Calculated properties

formula, symmetry, system, theory, remark, result
clean GaN(101̄0) slab, -, "O atom (in HO2; bonded to H and O, and to Ga of the surface; donating an H bond to N) of reacted H2O2 (split into HO2 (on Ga) and H (on N)), surface concentration Γ = 1.01 nm⁻²", r²SCAN on r²SCAN+rVV10 geometries, other products may be lower, ground-state Bader charge of O -0.75 e
monoclinic ZrO2, P21/c, "Ge on Zr's site next to Mg on Zr's site, charge -2, atom: O with 1 Ge at 1.83 Å, 1 Mg at 2.12 Å and 1 Zr at 2.12 Å, 1.8 Å from the defect", r2SCAN, -, ground-state Bader charge of O -1.35 e; shift in the QTAIM atomic charge of O from its value in the defect-free crystal -0.05 e